First-principles data

According to PBEsol, In1 Rb1 S4 Y2 (P-6m2) (+1% biaxial strain in the (11-20) plane) has a mean atomic volume of 25.8 A^3/atom.

At the HSE06 level, Ge2 Hf1 O8 Zr1 (Cm) (remark: without LO-TO splitting) shows a highest-frequency Γ mode without LO–TO splitting of 805 cm^-1.

At the evGW0@r²SCAN level, Al1 As2 Ga3 P2 (Cm) shows a computed VBM–CBM gap of 2.21 eV.

According to HSE06, Ga3 In2 P4 Sb1 (Cm) has a mean atomic volume of 23.9 A^3/atom.